Calculated properties

[rSCAN] OsAl2 (space group I4/mmm), (001) surface, 8.3 Å film: electron work function = 3.11 eV
[r2SCAN+rVV10] CaZn5Zr4(101) surface (space group P4/mmm, tetragonal), slab thickness = 13.2 Å: electron work function = 3.78 eV
[HSE06 hybrid DFT] MoNbSe4, neutral V_Se (next to 2 Mo and 1 Nb) in a sheet, supercell of 36 atoms: electron work function = 5.54 eV
[r2SCAN+rVV10] NSnZr3(100) surface (space group Cmcm, orthorhombic), slab thickness = 3.4 Å: electron work function = 3.51 eV